First-principles data

tetragonal sodium gallium telluride (NaGaTe2) (I4/mcm), (1 0 0)-oriented surface / RPBE (remark: relaxed again to a volume 11% larger than its try's) / C adsorption energy (RPBE) 4.43 eV
trigonal tantalum nickel silicide (TaNi15Si24) (P3m1), (10-11)-oriented surface, no spin / r²SCAN / surface energy per unit area 1.64 J/m^2